DFT results

## In2AlGaO6 in No. 8
PBEsol results
remark: doubtful
orientationally averaged effective hole mass (harmonic average): 2.759 m_0

## In2GaAl3P3N3 in No. 8
HSE06@PBE results
calculated band gap: 1.58 eV

## Ru2GeSi in P21, (100) surface, 14.3 Å film
HSE06 results
electron work function: 4.83 eV

## Zr2SSe3 in Cm, sheet, 2 layers
LDA results
effective mass of electrons: 0.39 m_0

## rock-salt YBi(110) in No. 225, t_film = 6.6 Å
PBEsol results
nearest-neighbor distance averaged over all atoms: 3.073 Å
z_max − z_min of the slab's atomic positions: 4.785 Å
minimum nearest-neighbour distance: 3.014 Å

## MgZnSn4O10 in Amm2
PBEsol results
bulk modulus: 146 GPa

## rhombohedral Ni3S2(0001), t_film = 4.8 Å
SevenNet-l3i5 (machine-learned potential) results
γ_surf: 0.97 J m⁻²

## LaYO3 in No. 156, neutral La monovacancy (V_La), referenced to the elemental phases, 30 atoms per supercell, biaxial ε∥ = +2% in (0001)
PET-OMat-S+D3(BJ) (machine-learned potential) results
defect formation enthalpy ΔHf: 12.49 eV

## SiGeN2O in P21
SevenNet-0 (machine-learned potential) results
Debye temperature ΘD from the average sound velocity: 602.3 K

## In2NP in R3m, (11-20) surface, 3.8 Å film
r²SCAN results
remark: doubtful: it includes the strain energy of another functional's geometry
γ_surf: 0.54 J m⁻²

## ScGaZnO4(11-20) in No. 160, t_film = 4.9 Å
HSE03 results
calculated smallest direct gap: 3.827 eV

## AgCuSn, (001)-cut slab, ~13 Å thick, outermost Sn replaced by Sb
r²SCAN results
near-Fermi-level density of states (DOS, window half-width ≈ 0.2 eV): 0.337 states/eV per atom

## LiNiO6I in P312
PBE results
bulk modulus: 65 GPa

## ScBS3(100) in No. 119, t_film = 6.8 Å
PBEsol results
electron affinity (EA): 5.95 eV

## SrCaO2(11-20) in No. 187, t_film = 8.5 Å
MACE-MPA-0 (machine-learned potential) results
γ_surf: 1.09 J m⁻²

## HfZrTiN3(010) in No. 44, t_film = 8.9 Å
PBEsol results
nearest-neighbor distance averaged over all atoms: 2.126 Å
z_max − z_min of the slab's atomic positions: 6.782 Å
minimum nearest-neighbour distance: 2.034 Å

## NbCl4 in C2/m, Te substituting for Cl (site 1 of 3), 1 in 24
HSE06@PBE results
remark: doubtful
calculated largest energy gap near the Fermi level: 1.039 eV

## TiZr(100) in No. 59, t_film = 10.7 Å
PET-MAD-S 1.6 (machine-learned potential) results
γ_surf: 1.85 J m⁻²

## Ti2NBr(11-20) in No. 187, t_film = 6.2 Å
PBE results
nearest-neighbor distance averaged over all atoms: 2.181 Å
z_max − z_min of the slab's atomic positions: 6.073 Å
minimum nearest-neighbour distance: 1.960 Å

## Ge5Si(100) in No. 119, H-terminated 8.1 Å slab
PBE0@PBE results
calculated smallest direct gap: 2.382 eV

## ferroelectric LiNbO3(11-20) in No. 161, t_film = 7.8 Å
PBE results
nearest-neighbor distance averaged over all atoms: 1.879 Å
z_max − z_min of the slab's atomic positions: 8.142 Å
minimum nearest-neighbour distance: 1.767 Å

## MoSeTe in No. 160, two-dimensional structure, 2L
r²SCAN results
remark: doubtful
ionisation energy: 5.68 eV

## In2AlPAs2 in Pm
PBEsol results
formation energy per atom: -0.27 eV atom⁻¹

## CaHfAg2Sn4 in P4/mmm, neutral Ag vacancy (next to 4 Ca and 8 Sn), 32-atom cell
LDA results
near-Fermi-level density of states (DOS, window half-width ≈ 0.4 eV): 0.449 states/eV per atom